Compound	Case	Functional	Remark	Result
freestanding Hf0.5Zr0.5O2 membrane with (101) faces and 5 cation layers, derived from the tetragonal P42/nmc polymorph	clean film at a biaxial strain of -1.5%, Hf planes alternating with Zr planes, indexed to a 3.6 × 3.6 × 5.2 Å bulk cell	r2SCAN+rVV10	not checked against measurements	average bond length d_avg of O coordinated to 3 metal atoms at the surface with negative polarization charge 2.20 Å; mean net atomic charge from Bader analysis for oxygen bonded to 3 cations on the face at the negative end of the polarisation -1.34 e; average bond length d_avg of O coordinated to 4 metal atoms at the surface with negative polarization charge 2.19 Å; mean net atomic charge from Bader analysis for oxygen bonded to 4 cations on the face at the negative end of the polarisation -1.34 e
a free-standing (011) film of 10 cation layers cut from polar orthorhombic (Pca21) ZrO2	polar axis c, bare, faces named by its polarization as cut	r2SCAN+rVV10	not checked against measurements; the film left that phase as it relaxed, and what it became depends on the search	average bond length d_avg of O coordinated to 3 metal atoms at the surface with negative polarization charge 2.16 Å; mean net atomic charge from Bader analysis for oxygen bonded to 3 cations on the face at the negative end of the polarisation -1.32 e
free-standing fluorite (Fm-3m) CeO2(111) slab with 5 cation layers	H2O coverage of 3 per 51 Å² on each side	r2SCAN+rVV10	not checked against measurements; sensitive to the arrangement of H	mean M–(μ_3-O) bond distance on the face with the lower vacuum energy level 2.29 Å; Bader charge averaged over O sites bound to 3 cations on the face of lower vacuum level -1.15 e; mean M–(μ_4-O) bond distance on the face with the lower vacuum energy level 2.35 Å; Bader charge averaged over O sites bound to 4 cations on the face of lower vacuum level -1.18 e; mean bond distance of OH attached to 1 cation on the side with the lower vacuum level 2.39 Å; average OH Bader charge on the termination with the lower vacuum level (species bound to 1 cation) -0.69 e
isolated slab with 8 metal-atom layers built from bulk P21/c HfO2 in the (-101) orientation	surface peroxide formed by adding 3 O to each face of the 35 Å² cell	r2SCAN+rVV10	not checked against measurements	mean bond distance from surface O to its 3 nearest-neighbor cations 2.08 Å; mean net Bader charge of surface O coordinated to 3 metal atoms -1.27 e; mean bond length of peroxide O bound to 1 cation (at the surface) 1.99 Å; mean Bader charge of peroxide O bound to 1 cation (at the surface) -0.55 e; mean bond length of peroxide O bound to 2 cations (at the surface) 2.20 Å; mean Bader charge of peroxide O bound to 2 cations (at the surface) -0.64 e
freestanding anatase (I41/amd) TiO2 (001) slab with 6 cation layers	2×2 lateral supercell (A = 57 Å²), top and bottom surfaces each carrying 3 HCl	r2SCAN+rVV10	not checked against measurements; sensitive to the arrangement of H	average M–O_3c bond length at the higher-vacuum-level surface 1.96 Å; mean net atomic charge from Bader analysis for oxygen bonded to 3 cations at the surface with the higher vacuum energy level -1.18 e; mean d(cation–OH) for OH bonded to 2 cations on the face with higher E_vac 2.05 Å; avg. Bader charge of 2-fold cation-coordinated OH on the slab face with higher E_vac -0.62 e; average bond length of 1-fold cation-coordinated H2O at the termination with the higher vacuum level 2.14 Å; average Bader charge of H2O bonded to 1 cation on the surface with the higher vacuum level 0.03 e
a free-standing (10-10) film of 6 cation layers cut from wurtzite (P63mc) ZnO	at -2% biaxial strain, bare	r2SCAN+rVV10	not checked against measurements	mean bond distance from surface O to its 3 nearest-neighbor cations 1.89 Å; mean net Bader charge of surface O coordinated to 3 metal atoms -1.21 e; mean bond distance from surface O to its 4 nearest-neighbor cations 1.94 Å; mean net Bader charge of surface O coordinated to 4 metal atoms -1.25 e
free-standing rutile (P42/mnm) GeO2(110) slab with 4 cation layers	2×1 lateral supercell (A = 36 Å²), top and bottom surfaces each carrying 2 H2O	r2SCAN+rVV10	not checked against measurements	mean bond distance from surface O to its 3 nearest-neighbor cations 1.90 Å; mean net Bader charge of surface O coordinated to 3 metal atoms -1.30 e; mean d(M–OH) for surface OH bonded to 1 cation 1.86 Å; mean net Bader charge of OH attached to 1 cation at the surface -0.64 e; ⟨M–OH⟩ bond length for surface OH shared by 2 metal centers 1.93 Å; mean Bader charge of surface μ_2-OH -0.61 e
free-standing rutile (P42/mnm) SnO2(100) slab with 6 cation layers	2×1 cell, with 1 × (O replaced by 2 F) on each face per 30 Å² cell	r2SCAN+rVV10	not checked against measurements	mean bond distance from surface O to its 3 nearest-neighbor cations 2.07 Å; mean net Bader charge of surface O coordinated to 3 metal atoms -1.28 e
unsupported (100) nanosheet of 6 cation layers taken from the θ polymorph of Al2O3 (C2/m)	bare slab, Miller indices for a 11.8 × 2.9 × 5.6 Å cell	r2SCAN+rVV10	not checked against measurements	mean bond distance from surface O to its 3 nearest-neighbor cations 1.87 Å; mean net Bader charge of surface O coordinated to 3 metal atoms -1.66 e